We ran r2SCAN+U on NiVO3 in P-1, No. 2 and found that its total magnetic moment per atom is 0.00 μB per atom.
When Ba3S4I2 in C2/m, No. 12 is calculated with r2SCAN+rVV10, the average volume per atom is 35.7 Å³ per atom.
When BaRuO4 in P21/c is calculated with HSE, the computed minimum direct band gap is 2.50 eV.
We ran r2SCAN+rVV10 on the (210) face of BaTeS3 in Pnma, No. 62 and found that its surface formation energy is 0.37 J m-2.